Task: estimate the DFT-LDA result for a neutral arsenic monovacancy (VAs) in Zr5Bi3As (P63/mcm, No. 193) (pure-element reservoirs, 36-atom supercell) (remark: doubtful: it includes the strain energy of another functional's geometry).
Answer: ΔEf 1.98 eV

Task: estimate the DFT-LDA result for a neutral tellurium monovacancy (VTe) (next to 3 Ga and 3 Ge) in Ge2SbGaTe5 (P3m1, No. 156) (pure-element reservoirs, 36-atom supercell) (remark: doubtful: it includes the strain energy of another functional's geometry).
Answer: ΔEf 1.29 eV

Task: estimate the optB88-vdW result for a neutral sulfur antisite on the tungsten site (SW) (site 3 of 3) in NbW3S7Se (P3m1, No. 156) (pure-element reservoirs, 36-atom supercell) (remark: doubtful: it includes the strain energy of another functional's geometry).
Answer: ΔEf 5.25 eV

Task: estimate the r2SCAN meta-GGA result for a neutral germanium monovacancy (VGe) (site 1 of 5) in Ge5Si7 (P3m1, No. 156) (36-site supercell, μ_Ge at the Ge-rich limit) (remark: doubtful: it includes the strain energy of another functional's geometry).
Answer: ΔEf 3.99 eV

Q: What does r2SCAN meta-GGA give for a neutral germanium monovacancy (VGe) (site 1 of 4) in Ge2Si3 (R3m, No. 160) (40-site supercell, μ_Ge at the Ge-rich limit) (remark: doubtful: it includes the strain energy of another functional's geometry)?
A: The ΔEf is 3.83 eV.

Q: What does MACE-MPA-0 (machine-learned potential) give for a neutral Sn vacancy (site 1 of 3) in GeSiCSn (P3m1) (36-atom cell, from the pure elements)?
A: The ΔEf is 3.50 eV.

Task: estimate the SevenNet-l3i5+D3(BJ) (machine-learned potential) result for a neutral indium antisite on the phosphorus site (InP) (site 2 of 3) in In4Ga2P3As3 (P1, No. 1) (pure-element reservoirs, 24-atom supercell).
Answer: ΔEf 1.53 eV

Task: estimate the DFT (PBEsol) result for a neutral C vacancy in Sr2Sc2CAs2 (P-6m2) (28-atom cell, from the pure elements).
Answer: ΔEf -0.45 eV

Q: What does r2SCAN meta-GGA give for a neutral Sr vacancy in SrFe2As2 (I4/mmm) (25-atom cell, from the pure elements) (remark: doubtful: it includes the strain energy of another functional's geometry)?
A: The ΔEf is 1.90 eV.

Q: What does rev-vdW-DF2 give for a neutral Bi vacancy (next to 6 S) in Bi2Sb2S3Te3 (Cm) (30-atom cell, from the pure elements)?
A: The ΔEf is 2.57 eV.

Task: estimate the DFT (PBE) result for a neutral copper antisite on the aluminum site (CuAl) (next to 12 Al) in CuAl7 (Cmmm, No. 65) (32-site supercell, μ_Cu at the Cu-rich limit).
Answer: ΔEf -0.08 eV

Task: estimate the r2SCAN meta-GGA result for a neutral native phosphorus interstitial (P_i) in GaAl2PAs2 (P3m1, No. 156) (pure-element reservoirs, 24-atom supercell) (remark: doubtful: it includes the strain energy of another functional's geometry).
Answer: ΔEf 3.40 eV